When the reaction MoHCp(CO)3* → MoHCp(CO)2* + CO* on Mo(110) is calculated with rev-vdW-DF2 (remark: it probably has a faster way to split), the Mo-C distance in the transition state (breaking bond) is 2.45 Å, the magnitude of the transition state's imaginary frequency (rigid slab) is 108 cm-1, the net Bader charge on the adsorbate in the transition state is -2.81 e and the zero-point correction to the forward barrier is 0.00 eV.